Within r2SCAN ΔSCF on r2SCAN+rVV10 geometries, a C atom (bonded to 3 H and C) of intact adsorbed SiMe3(OEt) on amorphous Al2O3 with 7.2 OH groups/nm² (at a coverage of 0.90/nm²) (remark: its lab check passed, but had no case like this; one small patch, and a learned potential made the glass; the surface is metastable, as it has a lower form) is found to have a C 1s core-level binding energy (CLBE, from the surface's pre-adsorption vacuum level, aligned to one measured peak) of 290.51 eV.
Within r2SCAN+rVV10//rev-vdW-DF2, arsenopyrite-type RhP2 [P21/c] (remark: not checked against measurements) is found to have a formation energy from the elements (from solid Rh and black phosphorus) of -0.75 eV per atom.
Within rev-vdW-DF2, Ta in place of one Si atom 0.6 Å below the Si-terminated C54-TiSi2(111) surface (axes a < b < c) (remark: this method missed its lab check on pure metals; the clean surface is partly reconstructed) is found to have a ΔE_sub (Ta from Ta(s), Si to Si(s)) of 2.25 eV and a segregation energy E_seg with respect to the same type of site at a depth of 4.4 Å (negative if this site is favoured) of 0.71 eV.
wurtzite Al0.75Sc0.25N:O with 6.25% anion-site substitution and 2.08% of cation sites vacant for charge compensation ((0001) monodomain film, in-plane biaxial strain +2%, a single quasi-random Al35Sc12N45O3 configuration) was studied in r2SCAN+rVV10 (remark: this method missed its lab check), where its d33,f (clamped film, out-of-plane) equals 12.69 pm/V.
Within HSE, substitutional tin next to the carbon interstitial (Sn_Si–C_i) in diamond cubic silicon (charge +1, spin 1/2, about Cs symmetry, nucleus: C with 3 Si at 1.78 to 1.83 Å, part of the defect and with the most spin) (remark: sensitive to the k-mesh; rough, as it's sensitive to the k-mesh) is found to have an isotropic ¹³C hyperfine coupling constant of 56.3 MHz and a b(¹³C) (where A∥ = a + 2b) of 49.2 MHz.
Within optB88-vdW//rev-vdW-DF2, the formation of Al(CH3CH(CH2)CH3)Cl* and Cl* from Al(CH3CH(CH2)CH3)Cl2* on the RuAl(100) surface terminated by aluminum (remark: this method puts whole depositions too far uphill) is found to have a ΔrE for separately adsorbed species of 0.47 eV.
Within r2SCAN+rVV10, an isolated slab with 5 metal-atom layers built from bulk ferroelectric Pca21 HfO2 in the (111) orientation (polar axis: c, adsorbed H2O: 3 per face, cell area: 45 Å²) (remark: not checked against measurements; includes the effect of the field from its faces' net charge) is found to have a surface excess stress per side of the slab, parallel to the 7.11 Å cell axis (negative if compressive) of -1.15 N/m, an excess in-plane normal force per unit width per face perpendicular to the 7.11 Å cell edge (positive in tension) of -0.14 N/m and an excess shear stress per face along the 7.11 Å cell edge (absolute value) of 0.49 N/m.
A C atom (in C6H5CoO; bonded to O and Co, and to 3 W of the surface) of the adsorbed product of the step CoCp(CO)2 → Co(C5H5)(CO)* + CO* on clean W(110) (at a coverage of 0.88/nm²) was studied in RPBE ΔSCF on r2SCAN+rVV10 geometries (remark: its lab check passed, but had no case like this; the product may have lower forms), where its Fermi-referenced C 1s XPS binding energy calibrated to a single measured peak equals 284.52 eV.
Within r2SCAN on HSE06 geometries, Cu on Ga's site in wurtzite GaN [P63mc] (charge 0, spin 1, about Cs symmetry, nucleus: Cu with 4 N at 1.96 to 1.99 Å, part of the defect and with the most spin) is found to have a N↑ − N↓ in the atom's Voronoi cell of 0.786 electrons.
Within HSE, complex of one oxygen vacancy and 2 hydrogen atoms near the a-Al2O3/a-InGaZn4O7 interface (z = 5.2 Å into amorphous Al2O3, with z = 0 at interface 1) (remark: one site in one model; the passivant doesn't stay bonded at the defect; includes a wider rearrangement of the stack; an unsure charge correction; this method missed its lab check) is found to have a thermodynamic charge-state transition energy (+4/+2) measured from the valence band top of amorphous InGaZn4O7 of 2.42 eV.
SiH2(NEt2)2 adsorbed on amorphous InGaZnO4 with 6.9 OH per nm² (coverage 0.43 per nm², reacted: SiC8H23N2 (with H from the surface, on Ga and O)) was studied in rev-vdW-DF2//r2SCAN+rVV10 (remark: not checked against measurements; one small patch, and a learned potential made the glass; the surface is metastable, as it has a lower form; other products may be lower), where its reactive adsorption energy from the gas (negative if exothermic) equals -1.93 eV.
Within HSE06+rVV10 on r2SCAN+rVV10 geometries, Pd single atom on free-standing 1L 1H-MoS2 with an opposite-face S divacancy at minimum separation, at 6% biaxial tensile strain (adsorption geometry, 79-atom sheet under periodic boundary conditions) is found to have a HOMO energy referenced to vacuum at the atom-bearing face of -6.01 eV and an energy of the lowest unoccupied state referenced to the atom-side vacuum level of -5.39 eV.
polar orthorhombic (Pca21) HfO2 with Zr on 25% of the cation sites, with the dopants filling adjacent cation planes in turn, normal to the polar phase's b axis (stress-free, Hf24Zr8O64 cell) was studied in HSE, where its a-axis lattice parameter equals 5.250 angstrom, its lattice constant b equals 5.040 angstrom and its cell parameter c equals 5.067 angstrom.
The boron interstitial (B_i) in rutile magnesium fluoride [P42/mnm] was studied in r2SCAN with HSE06 band edges (remark: a lower state may be missing; an unsure finite-size correction; a charge may not be stable; the host's gap may be too narrow), where its charge-state transition level (+3/+2) referenced to the VBM equals 5.45 eV, its charge-state transition level (+3/+2) under the CBM equals 4.02 eV, its charge-state transition level (+2/+1) referenced to the VBM equals 5.46 eV and its charge-state transition level (+2/+1) under the CBM equals 4.01 eV.
Within rev-vdW-DF2//r2SCAN+rVV10, the etch step (*NH)(*O)2SiF + HF(g) → (*NH)(*O)SiF2 + *OH (HF breaking the Si-O back bond; NH in place of one of the site's O neighbours) on (101)-oriented α-cristobalite SiO2 with 4.9 single surface silanol groups per square nanometer (cell area 1.63 nm²) (remark: not checked against measurements) is found to have an adsorption energy E_ads before reaction (negative = exothermic) of -0.63 eV, a reaction energy ΔEr (product relative to isolated reactants) of 0.44 eV and an energy of reaction from isolated reactants to product at the most favorable site sampled of -0.33 eV.
monoclinic HfO2 of space group P21/c with a cation-site Si fraction of 6.25%, dopants filling adjacent cation planes in sequence normal to the polar phase's b axis (variable-cell relaxation to zero stress, Hf30Si2O64 supercell) was studied in r2SCAN+rVV10, where its mean Born dynamical charge of Si equals 4.24 e, its mean Born dynamical charge of Hf equals 5.10 e and its mean Born dynamical charge of O equals -2.52 e.
The etch step (*N)3Si(NH2) + HF(g) → (*N)3SiF + NH3(g) (HF replacing NH2) on β-Si3N4(10-10) with NH2 and NH coverages of 4.5 and 4.5 nm⁻² (cell area 1.32 nm²) was studied in HSE06-D3(BJ)//r2SCAN+rVV10 (remark: r2SCAN+rVV10 missed its lab check on barriers; a higher saddle may lie on the way; the saddle covers only a later part of the step; the saddle covers only part of the step), where its reverse activation barrier with respect to the adsorbed final state equals 1.71 eV.
aqueous Si-C bond breaking with water as the reactant (Si(OH)3-CH2SiH3 cluster for SiC or SiCO) (4 further explicit waters, in pure water, an alternative to the lowest path found, dissociative path) was studied in PBE0-D3(BJ)/SMD//B3LYP-D4 (remark: this method missed its lab check; rough, as a constrained structure stands in for a saddle), where its ΔG‡ at 25 °C (maximum rise in G from the reactants or any prior minimum) equals 190.6 kJ/mol.
gaseous MoCl4(NMe2)⁺ (singlet, cation of: tetrachloro(dimethylamido)molybdenum) was studied in ωB97M-V//ωB97X-D3(BJ), where its singlet–triplet electronic energy gap (ET − ES) equals 0.24 eV.
the Cl-loss channel forming MoCl(CO)⁻ in DEA to gaseous MoCl2(CO) was studied in CCSD(T)//ωB97X-D3(BJ) (remark: not checked against measurements; a ground state's spin is unsure), where its thermochemical threshold at 0 K equals 2.01 eV.
SiHCl adsorbed on Si/Ti-terminated Ti5Si3(0001) was studied in rev-vdW-DF2 (remark: the program warned about an electronic state), where its Bader charge on the adsorbate (net) equals -0.96 e, its ΔΦ_ads at an area of 1.44 nm² per adsorbate equals 0.22 eV and its ω_max of the adsorbate (harmonic) equals 1674 1/cm.
A Ga atom (bonded to 5 O; 3.57 Å from the defect) at interstitial H (charge -1; as H on metal; nearest metals Ga at 1.6 Å, Ga at 1.9 Å, Ga at 2.8 Å, Ga at 2.9 Å and Ga at 2.9 Å) in non-crystalline Ga2O3 was studied in LAK on r2SCAN geometries (remark: such values missed their lab check; a learned potential made the glass; usually not the lowest form at this charge; the sign means little, as η is near 1), where its nuclear quadrupole coupling constant C_Q of ⁷¹Ga equals 16.7 MHz.
a short-circuited SrRuO3/PbTiO3/SrRuO3 (001) capacitor with a tetragonal P4mm film and SrO-terminated electrodes (25 cation planes thick, ending in TiO2, cubic perovskite SrRuO3 strained to fit the film, abrupt single-domain model, planes counted from the interface that the polarization points away from) was studied in r2SCAN+rVV10 (remark: not checked against measurements), where its LDOS at EF (cation plane 7) equals 7.3e-07 per eV per cation, its LDOS at EF (cation plane 8) equals 3.8e-07 per eV per cation, its LDOS at EF (cation plane 9) equals 6.4e-08 per eV per cation, its LDOS at EF (cation plane 10) equals 4.4e-08 per eV per cation, its LDOS at EF (cation plane 11) equals 1.7e-08 per eV per cation and its LDOS at EF (cation plane 12) equals 4e-08 per eV per cation.
the aqueous cleavage of the Si-O bond of Si(OPO(OH)2)(OSiH3)2-OSiH3 (a cluster model of SiO2) by water (3 further explicit waters, in pure water, associative path) was studied in r2SCAN-D4/SMD//B3LYP-D4 (remark: this method missed its lab check), where its ΔG of the reactant complex vs. separated reactants (25 °C) equals -30.6 kJ/mol, its Gibbs energy of activation Δ‡G for TS1 measured from the isolated reactants (formation of the Si-O bond, 25 °C) equals 17.0 kJ/mol, its relative Gibbs energy of intermediate 1 (adduct, 25 °C, separated reactants = 0) equals 14.5 kJ/mol, its free energy of the hydrogen-transfer transition state TS2 with respect to the isolated reactants at 25 °C equals 14.7 kJ/mol, its Gibbs free energy of the second intermediate (adduct) relative to the separated reactants at 25 °C equals 14.1 kJ/mol and its Gibbs energy of the third reaction intermediate (adduct) minus the summed Gibbs energies of the individual reactants at 25 °C equals 30.5 kJ/mol.